Task: estimate the LDA result for α-PbO₂-structured TiO₂ with 2 Ti replaced by Y and 2 O replaced by Cl in a cell of 8 formula units (lowest arrangement found, stress-free) (remark: the same calculation in r2SCAN+rVV10 missed its lab check; the α-PbO2-type cell is probably only metastable; the α-PbO2-type cell is partly reconstructed; these methods wrongly put other TiO2 phases below rutile; the α-PbO2-type cell's phonons weren't tested).
Answer: energy relative to the rutile phase -61.6 meV per formula unit

Q: What does one-shot HSE06 on r2SCAN+rVV10 orbitals and geometries give for an unsupported 8-cation-layer Hf₀.₅Zr₀.₅O₂ (110) slab cleaved from the monoclinic P21/c phase (Hf and Zr in alternate planes, with 4 H2O taken up on each face per 38 Å² cell) (remark: not checked against measurements; some molecules are loosely bound and turn easily; sensitive to the arrangement of H)?
A: The change in ionisation energy from the bare film (from the bulk band edge, mean of both faces) is 0.60 eV.

Q: What does rev-vdW-DF2//r2SCAN+rVV10 give for SiMe3(OEt) adsorbed on hydroxylated monoclinic HfO2(-111), with 2.3 terminal OH and 2.3 bridging OH per nm² (coverage 0.76 per nm², intact) (remark: not checked against measurements)?
A: The adsorption energy (negative if bound) is -1.02 eV.

Task: estimate the ωB97M-V//PBE0-D3(BJ) in PySCF result for the gas-phase reaction Al(iPr-amd)Cl2 → AlCl2 + iPr-amd (iPr-amd: N,N'-diisopropylacetamidinate) (remark: not checked against measurements).
Answer: reaction enthalpy at 298 K 535.5 kJ/mol

Task: estimate the RPBE on r2SCAN+rVV10 geometries result for single zinc adatom on suspended monolayer ZrS₂ (1T polytype) without defects (remark: not checked against measurements).
Answer: barrier to pass through the sheet from where it lands 2.54 eV

Task: estimate the HSE06 on r2SCAN geometries result for an O atom (bonded to 3 In; 3.10 Å from the defect) at an O vacancy holding two H (charge 0; as two H on metals; the missing O was bonded to 4 In; nearest metals In at 2.1 Å, In at 2.2 Å, In at 2.6 Å, In at 2.6 Å and In at 3.5 Å) in a-In-Ga-O (cation ratio In:Ga = 2:1) (remark: such values missed their lab check; a learned potential made the glass).
Answer: quadrupole coupling C_Q of ¹⁷O 5.05 MHz

Task: estimate the DD-PBE0 result for interstitial O in amorphous In-Ga-Zn oxide (In:Ga:Zn = 2:1:1) (at a site where it rests at charge 0 as a peroxide ion, with O bonded to Ga at 2.09 Å, In at 2.29 Å, and O bonded to In at 2.18 Å, In at 2.19 Å, Fermi level at the conduction band minimum, against ½O2) (remark: a learned potential made the glass; not checked against measurements, and a related check on crystals missed; a single hole may be bound too weakly; one site in one model).
Answer: formation energy (charge -1) -0.02 eV

Q: What does binary-encounter-Bethe (BEB) theory on Hartree-Fock orbitals with an ωB97M-V threshold give for gaseous SeCl(OMe) (name: chloro(methoxo)selenium) (remark: not checked against measurements)?
A: The electron-impact ionization rate coefficient (Maxwellian electrons, kT = 2 eV) is 3.4e-16 m³/s, the electron-impact ionization rate coefficient (Maxwellian electrons, kT = 3 eV) is 2.4e-15 m³/s, the electron-impact ionization rate coefficient (Maxwellian electrons, kT = 5 eV) is 1.5e-14 m³/s and the electron-impact ionization rate coefficient (Maxwellian electrons, kT = 10 eV) is 7.6e-14 m³/s.

Task: estimate the rev-vdW-DF2//r2SCAN+rVV10 result for the reaction SiCl4 → SiCl3* + Cl* (dissociative adsorption) on uncovered Ru(0001) surface (1.01 nm² cell) (remark: r2SCAN+rVV10 missed its lab check on barriers).
Answer: activation barrier (from the adsorbed state) 0.22 eV, transition-state energy (relative to the separated reactants) -0.33 eV and overall barrier (largest rise from any state to a later one) 0.22 eV

Q: What does r2SCAN give for an In atom (bonded to 5 O; 3.93 Å from the defect) at an O vacancy (charge +2; the missing O was bonded to 2 In and 1 Ga; nearest metals Ga at 1.9 Å, In at 2.2 Å, In at 2.2 Å, In at 3.4 Å and In at 3.8 Å) in amorphous In-Ga-Zn oxide (In:Ga:Zn = 3:1:1) (remark: not checked against measurements; a learned potential made the glass; includes a lasting rearrangement of the glass; without the cell's charged background, about 0.2 eV higher per unit of positive charge; with the core hole its sign may differ)?
A: The initial-state In 1s binding-energy shift (relative to its element's mean in the defect-free film) is 0.39 eV and the initial-state In 1s binding-energy shift (relative to the same atom without the defect) is 0.22 eV.

Task: estimate the r2SCAN result for a-In-Ga-O (In:Ga = 1:5) containing an Cl_i defect (charge -1, as a chloride ion, with Cl bonded to Ga at 2.43 Å) (remark: a learned potential made the glass).
Answer: highest harmonic wavenumber of the defect's atoms, with the host held 223 cm-1 and Bader charge of that Cl -0.72 e

Q: What does LDA on r2SCAN+rVV10 geometries give for a short-circuited W(110)/Hf₀.₅Zr₀.₅O₂(001)/W(110) capacitor with a polar Pca2_1 film (8 cation planes thick, ordered alloy, bcc W strained to fit the film, abrupt single-domain model, polarization counted from cubic fluorite, with 1/2 O added and 1/2 H added for each outermost cation at its top interface, at the top electrode) (remark: the same calculation in r2SCAN+rVV10 missed its lab check; includes any change in the interface's bonding)?
A: The change in the electron barrier on polarization switching (pointing away from the electrode minus toward it) is 0.01 eV.